Within r²SCAN, AuVNb (P-1, no. 2) is found to have a (ρλ)_max (worst transport axis) of 22.7 ×10⁻¹⁶ Ω m².

Within r²SCAN, Al<sub>4</sub>Mn<sub>5</sub>V (P4/mmm, no. 123) is found to have a (ρλ)_max (worst transport axis) of 26.3 ×10⁻¹⁶ Ω m² and a transport spin polarization of 65 %.

IrO2F (Cc) was studied in r²SCAN, where its (ρλ)_max (worst transport axis) equals 418 ×10⁻¹⁶ Ω m².

RhPdPtSb (P4/nmm) was studied in r²SCAN, where its (ρλ)_max (worst transport axis) equals 19.6 ×10⁻¹⁶ Ω m².

Within r²SCAN, InRhMg<sub>2</sub>Ba (P4/mmm, no. 123) is found to have a (ρλ)_max (worst transport axis) of 28.2 ×10⁻¹⁶ Ω m² and a transport spin polarization of 12 %.

Ag7ZnF12 (R-3) was studied in r²SCAN, where its (ρλ)_max (worst transport axis) equals 108 ×10⁻¹⁶ Ω m² and its transport spin polarization equals -100 %.

Zn<sub>3</sub>PtSr<sub>4</sub> (Pmm2, no. 25) was studied in r²SCAN, where its (ρλ)_max (worst transport axis) equals 39.2 ×10⁻¹⁶ Ω m².

TaTiGe<sub>2</sub>As<sub>2</sub> (P4mm, no. 99) was studied in r²SCAN, where its (ρλ)_max (worst transport axis) equals 71.0 ×10⁻¹⁶ Ω m².